* Ni4CuZn3(101) surface (#139), without spin polarization: r2SCAN surface energy 1.79 J/m2
* NbW4 (#12): r2SCAN shear modulus 134 GPa, Young's modulus 348 GPa
* ScGe3 (Cmcm): r²SCAN, quasi-harmonic to first order mean linear thermal expansion at 300 K by r2SCAN 14.4 10⁻⁶/K, mean linear thermal expansion from 300 to 1000 K by r2SCAN 15.0 10⁻⁶/K, mean Grüneisen parameter at 300 K by r2SCAN 1.69, thermal pressure coefficient at 300 K by r2SCAN 3.61 MPa/K
* NaSnO(AsO4) (C2/c): the study of doping limits (r²SCAN, against HSE06's band edges) n-type doping limit below the conduction-band bottom -0.13 eV, p-type doping limit above the valence-band top 1.34 eV
* Hf2ZrAs(110) surface (#86): r2SCAN (remark: on (110), next to Hf and Zr) energy of NH3's fragments side by side in r2SCAN -3.04 eV
* DyTaO4 (#15): HSE06 (remark: 4f levels left out) calculated least direct gap 5.91 eV, calculated band gap with spin-orbit coupling 5.71 eV
* AgZn2InS4 (I-42m): HSE06 calculated band gap 2.18 eV; vs expt.: Ag0.5In0.5ZnS2 (alloy): optical gap = 1.95 eV (solid solution of ZnS and AgInS2)
* Fe2Ga2S5 (#164): r²SCAN+rVV10 net moment 0.00 μB/atom
* Ag2Zn2Mo3O12 (#1), gap: HSE06, wavelength: 589, thickness: 500: r²SCAN+U with independent particles and HSE06's gap spread of the onset of absorption between polarisations 0.24 eV, absorption coefficient at 589 nm 0.00 per μm, limiting solar efficiency of a film 500 nm thick 0.4 %, electronic permittivity by independent particles 4.31, Abbe number 21.7
* Li2Ga2TeS3 (C2): HSE06 calculated band gap 3.55 eV
* orthorhombic Sr2Si (#62): r2SCAN density 3.37 g/cm³, energy above competing phases -35 meV/atom, cohesive energy 3.22 eV/atom
* FeTi2O5 (Cmcm), (110) surface: r2SCAN adsorption energy of H2O by r2SCAN -0.85 eV, adsorption energy of NH3 by r2SCAN -1.07 eV, adsorption energy of H2O less that of NH3 by r2SCAN 0.21 eV
* Zr2Te (#12): r2SCAN bulk modulus 70 GPa
* Ca3Al2O6 (R-3): r²SCAN+rVV10 calculated band gap 3.88 eV
* HgCd2Te3 (#9): r2SCAN shear modulus 14 GPa, Young's modulus 38 GPa
* Ta2As4O15 (#4): HSE06 calculated band gap 5.27 eV